Simulation summary

crystal	space group	case	theory	remark	result
Al16Ni7Ti6	Fm-3m	neutral nickel monovacancy (V_Ni) (site 2 of 2), calculated in a cell of 29 atoms	r2SCAN	-	density of states within about 0.4 eV of the Fermi energy 0.409 states/eV per atom
IrRu2Si3	P4/mmm	neutral iridium monovacancy (V_Ir), calculated in a cell of 24 atoms	TPSS	-	density of states within about 0.4 eV of the Fermi energy 0.253 states/eV per atom
Co3Fe2	P-6m2	-	PBEsol	doubtful	density of states within about 0.4 eV of the Fermi energy 1.246 states/eV per atom; spin polarization around the Fermi energy -12.81 %; max. atomic spin moment m_s 1.620 μB
Ta2Hf2C3N	Pmmm	neutral hafnium monovacancy (V_Hf) (next to 6 C), calculated in a cell of 32 atoms	HSE06	-	density of states within about 0.4 eV of the Fermi energy 0.161 states/eV per atom